Crystal; Symmetry; Functional; Formation energy referenced to the I-42m phases of Ti3Pt4Bi4 and Ti3Ni4Bi4 [meV atom⁻¹]
Ti3NiPt3Bi4; Cm; DFT (PBEsol); 5.989